ZrIBr (P-3m1) by r2SCAN+rVV10 -> D_calc 5.93 g/cm^3, decomposition energy ΔE_d (compound minus competing phases) 39 meV atom⁻¹, atomisation energy per atom 4.21 eV atom⁻¹
MoSe2S2 (R-3) by r²SCAN -> D_calc 4.34 g/cm^3, decomposition energy ΔE_d (compound minus competing phases) 368 meV atom⁻¹, atomisation energy per atom 3.54 eV atom⁻¹, density of states at the Fermi level 0.26 per eV per atom
cesium strontium beryllium iodide Cs2SrBeI6 (Cmc21) by r²SCAN -> D_calc 3.76 g/cm^3, decomposition energy ΔE_d (compound minus competing phases) 39 meV atom⁻¹, atomisation energy per atom 2.94 eV atom⁻¹
lanthanum protactinium oxide LaPaO4 (P4/mmm) by r²SCAN -> D_calc 8.57 g/cm^3, decomposition energy ΔE_d (compound minus competing phases) 41 meV atom⁻¹, atomisation energy per atom 7.56 eV atom⁻¹